Simulation summary

| Formula | Space group | Case | Functional | Remark | Result |
|---|---|---|---|---|---|
| BN (boron nitride) | F-43m | Ta_i center | r2SCAN with HSE06 band edges | a lower state may be missing; not converged with the cell's size; spin-orbit coupling matters here, and is left out; less sure for a partly filled d or f shell; an unsure finite-size correction; a charge may not be stable; the host's gap may be too narrow | transition level above valence band (+2/+1) 2.02 eV; transition level below conduction band (+2/+1) 3.77 eV |
| parallel-plate capacitor of wurtzite-type AlN(0001) with both Rh(110) plates grounded | - | film: 8 cation layers, single domain, electrodes: FCC Rh strained to film, interfaces: abrupt, layer numbering: ascending in the direction of P | r2SCAN+rVV10 | not checked against measurements | density of states at the Fermi level in cation plane 1 0.016 per eV per cation; density of states at the Fermi level in cation plane 2 0.0014 per eV per cation; density of states at the Fermi level in cation plane 3 0.00017 per eV per cation; density of states at the Fermi level in cation plane 4 2.6e-05 per eV per cation; density of states at the Fermi level in cation plane 5 6e-05 per eV per cation; density of states at the Fermi level in cation plane 6 0.00045 per eV per cation |